Simulation summary

α-Al2O3 in R-3c, C on Al's site next to Si on Al's site, charge +1, spin 1/2, about C3 symmetry, nucleus: Al with 6 O at 1.88 to 1.96 Å, 2.76 Å from the atom with the most spin by PBEsol on HSE06 geometries -> aluminum-27 nuclear quadrupole coupling eQV_zz/h 1.60 MHz, Voronoi atomic spin population ρ 0.013 electrons
wurtzite AlN in P63mc, Si on Al's site next to Zr on Al's site, charge 0, spin 1, about C1 symmetry, nucleus: Al with 4 N at 1.84 to 1.90 Å, 3.22 Å from the atom with the most spin by r2SCAN on HSE06 geometries -> aluminum-27 nuclear quadrupole coupling eQV_zz/h -2.90 MHz, Voronoi atomic spin population ρ 0.014 electrons